Formula & Case & Functional & Remark & Result \\
\hline
bare Si0.5Ge0.5(100), with buckled dimers (p(2×2)) & O atom (bonded to 2 H, and to Si of the surface) of intact adsorbed H2O, coverage 0.82 per nm² & r²SCAN+rVV10 & one random arrangement of the alloy & shortest bond length O-H 0.97 Å; longest bond length O-H 0.98 Å; bond length O-Si (to the surface) 1.97 Å; height above the adsorbate-free surface's top heavy atom 1.1 Å \\
AlN(10-10), with one OH on each top Al and one H on each top N & surface O atom (bonded to 2 H and Al; donating an H bond to F, donating an H bond to O; 0.1 Å above the adsorbate-free surface's top heavy atom) beside intact adsorbed WF6, coverage 1.08 per nm² & r²SCAN+rVV10 & the surface is metastable, as it has a lower form; partly dissociated, with a bond stretched by over 18%; at best metastable, as a reacted form is lower; a bond of the surface opens & shortest bond length O-H 0.99 Å; longest bond length O-H 1.04 Å; bond length O-Al 1.85 Å; hydrogen-bond length from H to its acceptor (donated to F) 1.56 Å; hydrogen-bond length from H to its acceptor (donated to O) 1.45 Å \\